Calculated properties

| formula | symmetry | system | method | remark | result |
|---|---|---|---|---|---|
| CaMgMo2O8 | P422 | - | r²SCAN | doubtful: the cell and its end members may not have kept one structure | energy of mixing from CaMoO4 and MgMoO4 in the P4/nbm structure 21.93 meV/atom |
| monoclinic Al2As7GaIn4 | Cm | neutral arsenic vacancy (site 2 of 7), 42-atom simulation cell, with respect to the elemental phases | HSE | doubtful: it includes the strain energy of another functional's geometry | defect formation energy 3.4 eV |
| trigonal Pt2SSe7Ti2 | P3m1 | chlorine atom occupying a selenium lattice site (site 6 of 7), 1 out of 21 | PET-MAD-S 1.6 (machine-learned potential) | doubtful: it includes the strain energy of another functional's geometry | substitution energy -0.9 eV |
| tetragonal HfNb5Ta4 | P4/mmm | - | HSE | doubtful: it includes the strain energy of another functional's geometry | energy of formation 0.0 eV/atom |
| trigonal Ga4NP2Sb | P3m1 | (11-20) face, 3.8-Å-thick slab | r²SCAN | - | mean distance to the nearest neighbour 2.169 Å; distance between the film's outermost nuclei 3.097 Å; shortest distance between two atoms 1.858 Å |
| tetragonal CoCr8 | I4/mmm | (100) face, 8.4-Å-thick slab | r²SCAN | doubtful | surface energy 2.1 J/m2 |
| monoclinic Ca2IrLa2 | P2/m | silver atom occupying an iridium lattice site, 1 out of 6 | HSE | - | substitution energy 2.0 eV |
| monoclinic C8Hf7Ti | C2/m | neutral antisite titanium on the hafnium sublattice (site 1 of 4), calculated in a cell of 32 atoms | r²SCAN | - | mean outward shift of the defect site's first shell of neighbours -0.038 Å; largest shift of a host atom 0.044 Å |
| tetragonal Hf2RhRu | P4/mmm | (110) face, 9.1-Å-thick slab | r²SCAN | - | work function 4.3 eV |
| trigonal La2PdPt3Sn2 | P3m1 | (11-20) face, 9.2-Å-thick slab | MACE-MPA-0 (machine-learned potential) | - | surface energy 0.9 J/m2 |
| Hf5Se9Te | P3m1 | Sb substituting for Se (site 1 of 9), 1 in 27 | optB88-vdW | - | density of states within about 0.4 eV of the Fermi level 0.205 states/eV per atom |
| Ge2IrLa | - | (001) slab, approximately 9 Å thick, with Ni on the outermost Ir sites | BLYP | - | density of states within about 0.2 eV of the Fermi level 0.538 states/eV per atom |